formula & symmetry & method & heat of formation [eV atom⁻¹] & lab value \\
\hline
orthorhombic BaAc$_{2}$O$_{4}$ & #62 & r2SCAN & -3.35 & - \\
ScInSe3 & R3m & r²SCAN+rVV10 & -1.27 & - \\
rhombohedral Lu$_{8}$Zr$_{7}$N$_{6}$ & #160 & r2SCAN & -1.16 & - \\
orthorhombic CrAu$_{4}$Al & #47 & r2SCAN & -0.18 & - \\
Ga6Ge2BiAs3 & Cm & r2SCAN & -0.14 & - \\
tetragonal ordered Cd$_{0.5}$Zn$_{0.5}$SnAs$_{2}$ & #82 & r²SCAN+rVV10 & -0.21 & - \\
hexagonal LiCu$_{3}$AlSbO$_{6}$ & #182 & r2SCAN & -1.66 & - \\
tetragonal ordered IrGa$_{0.5}$Al$_{0.5}$ & #123 & r2SCAN & -0.72 & - \\
tetragonal SrLa$_{2}$Se$_{4}$ & #122 & r2SCAN & -2.36 & - \\
monoclinic TlPO$_{3}$ & #14 & HSE06 & -1.91 & - \\
orthorhombic SrAl$_{2}$O$_{4}$ & #62 & r2SCAN & -3.16 & SrAl2O4 (α, P21): formation enthalpy = -2338.9 kJ/mol (298 K) \\
trigonal W$_{35}$C$_{37}$ & #156 & r2SCAN & -0.07 & - \\
KTi4O3N2 & R-3m, #166 & r²SCAN+rVV10 & -2.45 & - \\
Ga4SeS3 & P-3m1 & HSE06 & -0.74 & - \\
rhombohedral CdGa$_{2}$Se$_{4}$ & #146 & r²SCAN+rVV10 & -0.71 & - \\
monoclinic CuInSe$_{2}$ & #10 & r²SCAN+rVV10 & -0.45 & CuInSe2 (I-42d): formation enthalpy = -200 kJ/mol \\